Computed values

CaCu2P4 [Fddd, no. 70] was studied in r2SCAN meta-GGA, where its d_NN(P–P) equals 2.16 angstrom, its closest Cu–P contact distance equals 2.31 angstrom and its closest Ca–P contact distance equals 3.00 angstrom.
Within r2SCAN meta-GGA, Li2RhOsO6 [R3, no. 146] is found to have a closest Os–O contact distance of 1.88 angstrom, a closest Li–O contact distance of 1.90 angstrom and a closest Rh–O contact distance of 1.99 angstrom.
Within r²SCAN+rVV10, CsS3 [P-1, no. 2] is found to have a d_NN(S–S) of 2.03 angstrom and a closest Cs–S contact distance of 3.43 angstrom.
Within r2SCAN meta-GGA, Ti4Ni2As3 [Amm2, no. 38] is found to have a closest Ni–As contact distance of 2.39 angstrom and a closest Ti–As contact distance of 2.50 angstrom.
Within r2SCAN meta-GGA, Ba2ZnO2F2 [I4/mmm, no. 139] is found to have a closest Zn–O contact distance of 2.02 angstrom, a closest Zn–F contact distance of 2.49 angstrom and a closest Ba–O contact distance of 2.70 angstrom.
Within r²SCAN+rVV10, ZnSb [P-1, no. 2] is found to have a closest Zn–Sb contact distance of 2.62 angstrom.
TiGa3 [I4/mmm] was studied in r2SCAN meta-GGA, where its d_NN(Ga–Ga) equals 2.70 angstrom and its closest Ti–Ga contact distance equals 2.70 angstrom.
Sc4C2As [Cmcm] was studied in r2SCAN meta-GGA, where its closest Sc–C contact distance equals 2.24 angstrom and its closest Sc–As contact distance equals 2.67 angstrom.